DFT results

Formula, Symmetry, Case, Theory, Remark, Result
wurtzite MgTe, -, "Nd_{Mg}, in the growth that favours it most", r2SCAN+rVV10 with HSE06 band edges, further charges may be stable, defect formation energy at the valence band maximum (q = +1) -0.79 eV; defect formation energy at the valence band maximum (q = 0) 1.65 eV; defect formation energy at the valence band maximum (q = -1) 5.35 eV; defect formation energy at the valence band maximum (q = -2) 9.09 eV
CsAsSe2, Pbca, "F on Se's site, site 8c at 0.14 0.03 0.42, in the growth that favours it most", r2SCAN+rVV10 with HSE06 band edges, -, defect formation energy at the valence band maximum (q = +1) 0.41 eV; defect formation energy at the valence band maximum (q = 0) 1.02 eV; defect formation energy at the valence band maximum (q = -1) 2.23 eV
Tb2SiCl2, P-3m1, "Si vacancy, in the growth that favours it most", r2SCAN+rVV10 with HSE06 band edges, further charges may be stable, defect formation energy at the valence band maximum (q = +4) 1.21 eV; defect formation energy at the valence band maximum (q = +3) 0.47 eV; defect formation energy at the valence band maximum (q = +2) 0.35 eV; defect formation energy at the valence band maximum (q = +1) 0.51 eV; defect formation energy at the valence band maximum (q = 0) 0.69 eV
CaCN2, "R-3m, No. 166", "N_{i}, in the growth that favours it most", r2SCAN with HSE06 band edges, -, defect formation energy at the valence band maximum (q = +1) 3.10 eV; defect formation energy at the valence band maximum (q = 0) 5.01 eV; defect formation energy at the valence band maximum (q = -1) 7.01 eV; defect formation energy at the valence band maximum (q = -2) 10.16 eV; defect formation energy at the valence band maximum (q = -3) 14.49 eV
Sr3O(CO4), "I4/mcm, No. 140", "Li_{Sr}, site 8h at 0.18 0.68 0, in the growth that favours it most", r2SCAN with HSE06 band edges, -, defect formation energy at the valence band maximum (q = +1) 0.33 eV; defect formation energy at the valence band maximum (q = -1) 2.58 eV
CaB4S7, Pmn21, "N on S's site, site 4b at 0.24 0.84 0.51, in the growth that favours it most", r2SCAN with HSE06 band edges, further charges may be stable, defect formation energy at the valence band maximum (q = +1) 2.85 eV; defect formation energy at the valence band maximum (q = 0) 2.65 eV; defect formation energy at the valence band maximum (q = -1) 3.23 eV
RhSbSe, "P2_13, No. 198", "As_{Se}, in the growth that favours it most", r2SCAN with HSE06 band edges, -, defect formation energy at the valence band maximum (q = 0) 1.07 eV; defect formation energy at the valence band maximum (q = -1) 1.08 eV
Cs2Sn(NH2)6, "P-3, No. 147", "Sb_{Sn}, in equilibrium with the phases into which the crystal would decompose", r2SCAN+rVV10 with HSE06 band edges, -, defect formation energy at the valence band maximum (q = +1) -1.00 eV; defect formation energy at the valence band maximum (q = -1) 5.61 eV